Calculated properties

Zn3In2Te6 (R3) by r2SCAN+rVV10 => dNN(Zn–Te) 2.58 Å, dNN(In–Te) 2.79 Å
CuU3O10 (P-1) by DFT (r2SCAN) => dNN(U–O) 1.80 Å, dNN(Cu–O) 1.94 Å
MgNb4O10 (P1) by DFT (r2SCAN) => dNN(Nb–O) 1.83 Å, dNN(Mg–O) 1.98 Å
CaLaCrTiO6 (Pc) by r2SCAN+U => dNN(Ti–O) 1.95 Å, dNN(Cr–O) 1.98 Å, dNN(Ca–O) 2.37 Å, dNN(La–O) 2.40 Å
AuGaO2 (P63/mmc) by DFT (r2SCAN) => dNN(Ga–O) 2.00 Å, dNN(Au–O) 2.09 Å
alpha-MnS (Fm-3m) by DFT (r2SCAN) => dNN(Mn–S) 2.58 Å
Ga2SnGeS6 (Fdd2) by r2SCAN+rVV10 => dNN(Ge–S) 2.20 Å, dNN(Ga–S) 2.21 Å, dNN(Sn–S) 2.84 Å
KNa2CuO2 (I4mm) by DFT (r2SCAN) => dNN(Cu–O) 1.78 Å, dNN(Na–O) 2.26 Å, dNN(K–O) 2.76 Å
Ce2Zr2O7 pyrochlore by r2SCAN+U => dNN(Zr–O) 2.10 Å, dNN(Ce–O) 2.33 Å
La3CoAlS7 (P63) by DFT (r2SCAN) => dNN(Al–S) 2.22 Å, dNN(Co–S) 2.46 Å, dNN(La–S) 2.89 Å
CsZn2(BO3)Cl2 (R32) by DFT (r2SCAN) => dNN(B–O) 1.38 Å, dNN(Zn–O) 1.95 Å, dNN(Zn–Cl) 2.26 Å, dNN(Cs–Cl) 3.44 Å
BaAgAuSnSe4 (C2) by r2SCAN+rVV10 => dNN(Au–Se) 2.46 Å, dNN(Sn–Se) 2.53 Å, dNN(Ag–Se) 2.56 Å, dNN(Ba–Se) 3.38 Å
Ce4NS3Cl3 (Cmc21) by DFT (r2SCAN) => dNN(Ce–N) 2.27 Å, dNN(Ce–S) 2.84 Å, dNN(Ce–Cl) 2.94 Å
Cs2BeCl4 (Pnma) by r2SCAN+rVV10 => dNN(Be–Cl) 2.03 Å, dNN(Cs–Cl) 3.41 Å
CsRu2As2 (I4/mmm) by DFT (r2SCAN) => dNN(Ru–As) 2.42 Å, dNN(Cs–As) 3.73 Å
kaliochalcite (KCu2H3S2O10) by DFT (r2SCAN) => dNN(H–O) 0.98 Å, dNN(S–O) 1.45 Å, dNN(Cu–O) 1.95 Å, dNN(K–O) 2.73 Å